Calculated properties

crystal & symmetry & case & method & remark & result & experiment \\
\hline
ordered ScGa$_{0.5}$Al$_{0.5}$O$_{3}$ & R3, No. 146 & pressurized to 7.5 GPa & DFT (PBEsol) & - & calculated E$_{g}$^dir 4.950 eV & - \\
ordered Sn$_{0.5}$Ge$_{2}$Si$_{0.5}$N$_{4}$ & Pm, No. 6 & uniaxial [100] strain of -2.4%, laterally clamped & MACE-MPA-0+D3(BJ) (machine-learned potential) & - & energy difference ΔE with respect to the unstrained lattice 4.622 meV atom⁻¹; σ$_{uniaxial}$ (tensile > 0) -4.745 GPa & - \\
LaTi2BiO6 & R32 & +1.6% biaxial strain in the (0001) plane, other dimensions held & SevenNet-l3i5 (machine-learned potential) & - & energy difference ΔE with respect to the unstrained lattice 7.493 meV atom⁻¹; avg. in-plane stress (+ = tension) 5.841 GPa & - \\
TiZr$_{2}$NbO$_{8}$ & C222, No. 21 & - & DFT (PBEsol) & doubtful & electronic density of states near the Fermi level (within about 0.4 eV) 0.313 states/eV per atom; spin polarization ratio near the Fermi energy 29.32 %; maximum site-projected spin moment 0.197 Bohr magnetons & - \\
Sr2TlAsI2 & P-6m2 & +0.75% biaxial strain in the (0001) plane & PET-MAD-S 1.6 (machine-learned potential) & - & mean atomic volume 38 Å^3/atom & - \\
VSi$_{5}$C$_{6}$ & P$\bar{4}$m2, No. 115 & - & AM05 & doubtful: it includes the strain energy of another functional's geometry & ΔE$_{f}$ -0.1 eV/atom & - \\
cinnabar-phase cadmium(II) telluride & - & +0.75% biaxial strain parallel to (0001) & DFT (PBE) & - & a-axis lattice constant 4.634 Å; length of lattice vector c 10.38 Å; ρ 6.196 g/cm³; average nearest-neighbour interatomic distance 2.888 Å; d$_{min}$(Te–first shell) 2.888 Å; maximum first-shell Te–neighbour separation r$_{max}$ 2.894 Å & unstrained CdTe (F-43m): density 5.86 g/cm³ (300 K) \\
PbH$_{2}$ (lead(II) hydride) & P4$_{2}$/mnm, No. 136 & pressurized to 16 GPa & DFT (PBE) & - & electronic density of states near the Fermi level (within about 0.2 eV) 0.127 states/eV per atom & - \\